First-principles data

oxidation of the Ge–H bond in the germanium cluster model Ge(GeH3)2(OH)-H by HO2⁻ in water, 3 further explicit waters, etchant at 1 mol/L, one-step oxidation | ωB97M-V/C-PCM//B3LYP-D4 (remark: this method missed its lab check; B3LYP-D4 and ωB97M-V disagree, so the saddle may be misplaced; probably too high, as this functional overestimates saddles with a long O-O bond; ωB97M-V's barriers for Ge and SiGe are far above those from measured etch rates) | maximum Gibbs energy rise from the reactants or any minimum to a later transition state at 25 °C 133.5 kJ mol⁻¹ | log10 k (Eyring, per bond, k in s⁻¹, 25 °C, 1 M etchant) -10.6
non-crystalline Si3N4, reaction Si-N + H2 → Si-H + H-N of one molecule with one Si-N bond, at one 1.74 Å bond picked as typical, with the attacked Si bonded to 4 N, and the leaving N to 3 Si at angles of 109° and 130° to the bond | PBE0-D3(BJ) on r²SCAN+rVV10 geometries (remark: not checked against measurements; a learned potential made the glass) | reactant complex energy with respect to the isolated molecule and the empty glass 0.53 eV
gaseous InMe3(NMe3) | PBE0-D3(BJ) | molecular dipole 3.73 D | E_HOMO -6.47 eV | calculated HOMO-LUMO separation 6.06 eV | vibrational zero-point energy 600.1 kJ mol⁻¹ | standard absolute molar entropy, 298 K 500 J/(mol K) | harmonic vibrational frequency of the most intense IR band 3005 cm⁻¹
pseudomorphic Co overlayer on Pt(111) | RPBE (remark: the same calculation in r2SCAN+rVV10 missed its lab check on wetting) | layer 1 addition energy per atom, relative to the equilibrium bulk metal (negative: wets) 0.37 eV | ΔEf (ML 2) per atom vs. unstrained bulk metal 0.06 eV | ΔEf (ML 3) per atom vs. unstrained bulk metal 0.28 eV | surface energy change Δγ at 1 ML, with the film metal referenced to its bulk 0.86 J m-2 | binding energy per atom of the first monolayer relative to free atoms (positive = bound) 3.98 eV | overlayer-to-subsurface energy difference per atom, E_sub − E_surf, for the first ML capped by one substrate layer -0.73 eV
gas-phase reaction Ge(NH2)2 → Ge(NH2) + NH2 | PBE0-D3(BJ) | Ge-N bond length to the leaving ligand in the reactant 1.824 Å | Wiberg-Mayer bond order to the leaving group (total) 1.10 | relaxed force constant of the dissociating bond 355 N/m | net Bader charge on the leaving group in the reactant -0.56 e | De (frozen fragment geometries) 364 kJ mol⁻¹
bare buckled-dimer Si(100), p(2×2) cell, following bromine adsorption to 1.7 × 10¹⁴ cm⁻², reaction Br(g) → Br(surface), 1.18 nm² cell | RPBE//r²SCAN+rVV10 (remark: r2SCAN+rVV10 missed its lab check on metals) | average ΔE of reaction over the coverage range from zero to the present coverage -3.11 eV
neon–iron neutral-atom pair in isolation, lowest electronic state found, relative to the separate atoms | scalar-relativistic CCSD(T) (remark: not checked against measurements) | interatomic potential at 1 Å 44.73 eV | interatomic potential at 1.1 Å 28.37 eV | interatomic potential at 1.2 Å 18.21 eV | interatomic potential at 1.3 Å 11.46 eV | interatomic potential at 1.4 Å 7.228 eV | interatomic potential at 1.5 Å 4.668 eV
reduced-density amorphous InGaZnO4 (ρ = 5.53 g cm⁻³), Ga atom (neighbours O at 1.79, 1.85, 1.85 and 1.91 Å; nearest metal Ga at 3.13 Å; 4.39 Å from the defect) at an O vacancy (charge +1; the missing O was bonded to 1 In and 2 Ga; nearest metals Ga at 1.7 Å, In at 1.8 Å, Ga at 2.5 Å, Zn at 3.4 Å and In at 3.4 Å) | r2SCAN (remark: not checked against measurements; a learned potential made the glass; this method's Ga and In couplings were 30 to 70% too small in two measured radicals; the isotropic part lacks core polarization; this form is never the stable one in HSE06) | Ga-69 isotropic HFCC 57.2 MHz | ⁶⁹Ga principal HFCC (smallest in magnitude) 54.2 MHz | intermediate-magnitude ⁶⁹Ga A-tensor principal component 54.7 MHz | principal ⁶⁹Ga hyperfine coupling constant of largest magnitude 62.6 MHz
interstitial H in amorphous In-Zn oxide (In:Zn = 5:1), charge +1, as a hydroxyl whose O is bonded to In at 2.12 Å, In at 2.21 Å, with the next O 1.79 Å from H | r2SCAN (remark: a learned potential made the glass; this method's wavenumbers just missed their lab check) | ν_O-H (harmonic) 3190 cm⁻¹ | d(O–H) 0.993 Å | H Bader charge 0.62 e
bixbyite In2O3, Cr(In), in its lowest form at each charge | HSE06 (remark: the supercell may bias an open shell's anisotropy; its two charges lie on unlike sites or axes; not checked against measurements) | ε(+1/0) − E_VBM at ΔV/V = -1.5% (hydrostatic) 1.240 eV | ε(+1/0) − E_VBM at ΔV/V = +1.5% (hydrostatic) 1.183 eV | charge transition level ε(+1/0) relative to the VBM at -2% biaxial strain in the (001) plane, most favorable defect orientation 1.232 eV | charge transition level ε(+1/0) relative to the VBM at +2% biaxial strain in the (001) plane, most favorable defect orientation 1.161 eV | thermodynamic transition level (+1/0) relative to the valence band maximum, uniaxial stress along [110] giving -1% strain, energetically preferred orientation 1.210 eV | thermodynamic transition level (+1/0) relative to the valence band maximum, uniaxial stress along [110] giving +1% strain, energetically preferred orientation 1.203 eV
gas-phase reaction Ge(NMe2)3(OiPr) → Ge(NMe2)3 + OiPr | a collision-limit estimate on ωB97M-V//PBE0-D3(BJ) (remark: not checked against measurements) | log10(k∞,max/s⁻¹) at 200 °C -22.2 | log10(k∞,max/s⁻¹) at 300 °C -14.8 | log10(k∞,max/s⁻¹) at 400 °C -9.6
cleavage of free SnH(NH2)⁺ into SnH and NH2 with the charge remaining on SnH | ωB97M-V//ωB97X-D3(BJ) (remark: not checked against measurements) | dissociation energy at 0 K 1.96 eV
methylated amorphous SiO2 with 2.8 × 10¹⁴ Si-CH3/cm² and 1.4 × 10¹⁴ OH/cm² (SiOCH model), TaCl5 adsorbed on a full inhibitor layer of (dimethylamino)trimethylsilane (bound by SiMe3(NMe2) + H* → SiC3H9* + C2H7N; 0.7 per nm²), 1.45 nm² cell | transition-state theory on HSE06-D3(BJ)//r²SCAN+rVV10 (remark: not checked against measurements; one patch of a glass that a learned potential made; the slab may have a lower form; with estimated vibrations) | log10 k_des (k_des in s⁻¹) for desorption of the intact molecule at 250 °C 11.1 | log10 k_des (k_des in s⁻¹) for desorption of the intact molecule at 400 °C 12.3 | log10 k_des (k_des in s⁻¹) for desorption of the intact molecule at 550 °C 13.1
CH3I adsorbed on Si-terminated TiSi(210) (axes b < c < a) | optB88-vdW//rev-vdW-DF2 (remark: the same calculation in rev-vdW-DF2 missed its lab check on binding energies) | adsorption free energy in the harmonic approximation at 200 °C and 10 Pa 0.17 eV | adsorption free energy in the harmonic approximation at 300 °C and 10 Pa 0.39 eV | adsorption free energy in the harmonic approximation at 400 °C and 10 Pa 0.61 eV
ScRh3 [Pm-3m] | r2SCAN (remark: not checked against measurements) | percentage Sc s character of the projected density of states at the Fermi level 7 % | Sc d-state weight in the summed PDOS at EF 12 % | percentage Rh s character of the projected density of states at the Fermi level 5 % | Rh p-state weight in the summed PDOS at EF 4 % | Rh d-state weight in the summed PDOS at EF 71 %
Al2O3 on In0.5Ga0.5As(001) (cation-term.), O atom (bonded to 3 Al at 1.79 to 1.81 Å; 2.5 Å from the defect's centre; 2.6 Å into the amorphous Al2O3 from the interface) at an O vacancy (charge +2; 3.3 Å into the amorphous Al2O3 from the interface) in a stack | r²SCAN ΔSCF on HSE06 geometries (remark: atoms' shifts narrowly missed their lab check; one small model of the interface; the alloy is an ordered stand-in) | XPS binding-energy shift of O 1s from the same atom's defect-free value 0.93 eV
chromium–technetium neutral-atom pair in isolation, lowest electronic state found, head-on collision, by centre-of-mass energy | scalar-relativistic PBE0 (remark: not checked against measurements) | distance of closest approach r0 at E = 1 eV 1.595 Å | distance of closest approach r0 at E = 3 eV 1.508 Å | distance of closest approach r0 at E = 10 eV 1.367 Å | distance of closest approach r0 at E = 30 eV 1.204 Å | distance of closest approach r0 at E = 100 eV 0.990 Å | distance of closest approach r0 at E = 300 eV 0.794 Å
W(CO)6 on Ru(0001) with every fcc hollow filled by H, coverage 0.99 per nm², intact | rev-vdW-DF2 (remark: not checked against measurements) | ΔE_ads (negative means binding) -0.35 eV
CoSi2 [Fm-3m], free-standing 0.71 nm thick (100) film, 5 atomic layers, both faces Si-terminated, with 7.1 N atoms/nm² adsorbed in an ordered layer on the top face | PBEsol on rescaled r²SCAN geometries | density of states at the Fermi energy per conductor atom 0.374 states/(eV atom)
Mn_Hf point defect in suspended monolayer 1T-HfSe2 | HSE06 (remark: such sites, shapes and spins missed their lab check) | M_tot (spin only, q = -2) 5 μB | shortest Mn–Se interatomic distance at charge -2 2.74 Å | Bader charge on Mn (q = -2) 1.20 e
interstitial H in amorphous In-Ga-Zn oxide (In:Ga:Zn = 5:1:3), Fermi level at the conduction band minimum, against ½H2 | r2SCAN (remark: a learned potential made the glass; not checked against measurements) | σ(E_f) at the most stable site across samples, q = +1 0.17 eV | σ(E_f) across samples (lowest-energy site, q = -1, only the hydride for q = -1) 0.35 eV
SiF2(OH)(CH3) + H2O → CH4 + SiF2(OH)2 (in water), undissociated molecules at 1 mol/L in pure water, no explicit solvent | DLPNO-CCSD(T)/CBS//B3LYP-D4 plus ωB97M-V/SMD solvation (remark: checked against only a few measurements) | ΔG at 25 °C -90.8 kJ mol⁻¹
H_i point defect near the interface of a-Al2O3 on a-In3GaZn2O8, 0.5 Å into the amorphous Al2O3 from interface 2, bonded to 1 O at charge +1, bonded to 1 In + 1 Zn at charge -1 | TASK (remark: one site in one model; one charge is only metastable; its depth differs with its charge; the same calculation in HSE06 missed its lab check) | Fermi level above the amorphous In3GaZn2O8 VBM at which charge states +1 and 0 have equal formation energy 4.95 eV | Fermi level above the amorphous In3GaZn2O8 VBM at which charge states +1 and -1 have equal formation energy 2.69 eV
gas-phase reaction CH3CH2OH → C2H4 + H2O | r²SCAN-D4//PBE0-D3(BJ) (remark: the same calculation in ωB97M-V missed its lab check on main-group barriers) | ΔH‡_298 (single step) 252.1 kJ mol⁻¹